Computed values

Task: estimate the r2SCAN+rVV10 result for TiTa2Te6 (C2/m).
Answer: main component Vzz of the EFG tensor at Ti -3.61 ×10²¹ V/m², quadrupole asymmetry parameter for titanium 0.43, Ti quadrupolar coupling constant CQ (absolute value) 21.5 MHz, Ti NQR frequency ν_NQR (highest line) 4.53 MHz, main component Vzz of the EFG tensor at Ta -17.7 ×10²¹ V/m² and quadrupole asymmetry parameter for tantalum 0.36

Task: estimate the r2SCAN meta-GGA result for CrIr (Pmma, #51).
Answer: density of states at the Fermi level with spin-orbit coupling 0.52 per eV per atom and spin-orbit-corrected cohesive energy E_coh 5.19 eV per atom